First-principles data

formula, system, method, remark, result
bare (111)-oriented Ir, "band of the Ir-C stretch of CH3 bonded to Ir (one mode per cell) at the reacting site after the step GaMe3 → GaMe2* + Me*, 1.0 nm² cell", r2SCAN+rVV10, not checked against measurements; the product may have lower forms, out-of-plane IR intensity per cell 0.0 km/mol
OH-terminated α-cristobalite SiO2(101) with 4.9 single Si-OH groups per nm², "band of the bend of CH bonded to two C (mixed with the C-C stretch of CH bonded to two C; O-C stretch of CH3 bonded to O; the 3rd highest in wavenumber of 8 such; one mode per cell) at the reacting site after the step O-H* + SiPh(OMe)3 → O-SiPh(OMe)2* + MeOH, 1.6 nm² cell", GGA-PBEsol, "not checked against measurements; another conformer than in r2SCAN+rVV10; the product may have lower forms; rough, from few k-points", IR intensity per cell summed over both in-plane directions 9.8 km/mol
bare Mo(110), "band of the antisymmetric Mo-C stretch of C bonded to three Mo, O and W (the 2nd highest in wavenumber of 3 such; one mode per cell) at the reacting site after the step W(CO)6 → W(CO)5* + CO*, 1.1 nm² cell", r2SCAN+rVV10, not checked against measurements; the product may have lower forms, out-of-plane IR intensity per cell 0.6 km/mol
otherwise H-terminated Si(001)-2×1, "band of the umbrella of SiH3 bonded to Si (one mode per cell) at the reacting site after the step SiH3Cl(g) → SiH3* + Cl* (at the two atoms of one dimer (bare Si and bare Si)), 2.4 nm² cell", rev-vdW-DF2, not checked against measurements; the product may have lower forms, out-of-plane IR intensity per cell 110 km/mol
otherwise clean Si0.25Ge0.75(001)-2×1, "band of the Si-H stretch of SiH bonded to three Ge (one mode per cell) at the reacting site before the step H* + H* → H2(g) (at neighbouring atoms of two dimers in one row (Si-H and Si-H)), 2.5 nm² cell", GGA-PBEsol, not checked against measurements, out-of-plane IR intensity per cell 14 km/mol
hydroxyl-covered monoclinic ZrO2(001) with 7.5 bridged OH groups per nm², "band of the O-H stretch of hydrogen-bonded OH bonded to two Zr (the lower in wavenumber of 2 such; one mode per cell) at the reacting site after the step O-H* + SiMe3(NMe2) → O-SiMe3* + HNMe2, 1.1 nm² cell", GGA-PBEsol, not checked against measurements; the product may have lower forms, out-of-plane IR intensity per cell 3.5 km/mol
"zinc-blende ZnS(110), with one H2S for each top Zn, a third of them split into SH and H", "band of the less bonded S-H stretch of hydrogen-bonded SH2 bonded to Zn (the lower in wavenumber of 2 such; one mode per cell) at the reacting site after the step S-H* + SiMe3(NMe2) → S-SiMe3* + HNMe2, 1.2 nm² cell", r2SCAN+rVV10, not checked against measurements; the product may have lower forms, out-of-plane IR intensity per cell 23 km/mol
a-InGaZnO4 (6.9 OH/nm²), "band of the O-H stretch of weakly hydrogen-bonded OH bonded to Ga and In (one mode per cell) at the reacting site after the step O-H* + O-Si(SiCl3)Cl2* → (O)2Si(SiCl3)Cl* + HCl (earlier: Si2Cl6 binds at O-H and loses Cl as HCl; SiCl3 = trichlorosilyl), 1.2 nm² cell", r2SCAN+rVV10, "not checked against measurements; one small patch, and a learned potential made the glass; the product may have lower forms", out-of-plane IR intensity per cell 23 km/mol
amorphous HfO2 with 6.7 OH per nm², "band of the bend of OH bonded to two Hf (the 4th highest in wavenumber of 6 such; 2 modes per cell), 1.2 nm² cell", rev-vdW-DF2, "not checked against measurements; one small patch, and a learned potential made the glass", out-of-plane IR intensity per cell 26 km/mol
bare (111)-oriented Pt, "band of the Mo-O stretch of O bonded to Mo and Pt (one mode per cell) at the reacting site after the step MoO2Cl2 → MoO2Cl* + Cl*, 1.1 nm² cell", r2SCAN+rVV10, not checked against measurements; the product may have lower forms, out-of-plane IR intensity per cell 0.6 km/mol
a-Al2O3 (7.2 OH/nm²), "band of the Al-O stretch of O bonded to two Al and Hf (one mode per cell) at the reacting site after the step O-H* + HfCl4 → O-HfCl3* + HCl, 1.1 nm² cell", rev-vdW-DF2, "not checked against measurements; one small patch, and a learned potential made the glass; other bonds also changed, which the equation doesn't show; the product may have lower forms", out-of-plane IR intensity per cell 100 km/mol
adsorbate-free AlN(10-10), "band of the rock of CH3 bonded to N (mixed with the antisymmetric N-C stretch of CH3 bonded to N; the lower in wavenumber of 2 such; 12 modes per cell) at the reacting site after the step Hf(NMe2)4 → Hf(NMe2)3* + NMe2*, 0.9 nm² cell", GGA-PBEsol, "not checked against measurements; the product may have lower forms; rough, from few k-points", IR intensity per cell summed over both in-plane directions 350 km/mol
bare GaN(10-10), "band of the antisymmetric Ga-N stretch of N bonded to three Ga and Si (the higher in wavenumber of 2 such; one mode per cell) at the reacting site after the step SiMe3(NMe2) → SiMe3* + NMe2*, 1.0 nm² cell", GGA-PBEsol, not checked against measurements; the product may have lower forms, out-of-plane IR intensity per cell 0.0 km/mol
"Ru(0001), with a quarter layer of O in hcp hollows (2×2)", "band of the symmetric In-C stretch of CH3 bonded to In (one mode per cell) at the reacting site after the step InMe3 → InMe2* + Me*, 1.0 nm² cell", GGA-PBEsol, not checked against measurements; another conformer than in r2SCAN+rVV10; the product may have lower forms, out-of-plane IR intensity per cell 6.2 km/mol
β-Si3N4(0001) with 6.0 NH2/nm² and 6.0 NH/nm², "band of the scissor of NH2 bonded to Si (3 modes per cell) at the reacting site before the step N-H* + Ru(EtCp)(dmpd) → N-Ru(EtCp)* + Hdmpd (dmpd = 2,4-dimethylpentadienyl), 1.5 nm² cell", r2SCAN+rVV10, not checked against measurements, out-of-plane IR intensity per cell 93 km/mol